Simulation summary

At the r²SCAN+rVV10 level, a w-Al₀.₆₇Sc₀.₃₃N(0001) capacitor (Al(111) electrodes, shorted, V = 0) (8 cation planes thick, ordered alloy with zigzag chains of the rarer cation, fcc Al strained to fit the film, abrupt single-domain model, with 1/3 N removed for each outermost cation at its top interface, polarized away from the top interface, at the interface that the polarization points away from) (remark: not checked against measurements) shows a 2D density of N(film)···Al(electrode) close contacts of 7.2 per nm², a shortest contact distance between film N and electrode Al atoms of 1.93 angstrom, an average length of interfacial contacts between N atoms of the film and Al atoms of the electrode of 1.93 angstrom, a 2D density of Sc(film)···Al(electrode) close contacts of 10.9 per nm², a shortest contact distance between film Sc and electrode Al atoms of 2.87 angstrom and an average length of interfacial contacts between Sc atoms of the film and Al atoms of the electrode of 3.15 angstrom.